{"compound": "Cd₆S₅Se", "space_group": "P1", "system": "As atom occupying a S lattice site (site 2 of 3), sublattice concentration 1/15", "method": "DFT-r2SCAN", "lattice constant a [Å]": 5.967, "lattice constant b [Å]": 7.209, "lattice constant c [Å]": 8.389, "mean distance from the doped site to its 4 nearest neighbours [Å]": 2.619, "change in volume per atom [%]": 0.643}
{"compound": "AgCoMo₆", "space_group": "Pm3̄", "system": "neutral Ag-on-Co antisite defect, simulation box of 32 atoms", "method": "DFT-PBEsol", "mean outward shift of the defect site's first shell of neighbours [Å]": 0.074, "largest shift of a host atom [Å]": 0.077}